Computed values

crystal; space group; case; method; remark; Ga 2p binding energy shift with respect to the pristine bulk [eV]; initial-state Ga 2p binding-energy shift with respect to the pristine crystal [eV]; final-state term of the Ga 2p CLS (referenced to the defect-free bulk) [eV]
monoclinic InGaZnO4; P2/m, No. 10; tin-for-gallium substitution (SnGa), Ga and Zn ordered in rows, charge +1, atom: Ga with 5 O at 1.88 to 2.25 Å, 3.2 Å from the defect; r2SCAN ΔSCF; such values missed their lab check, which had only other elements; 0.54; 0.54; 0.00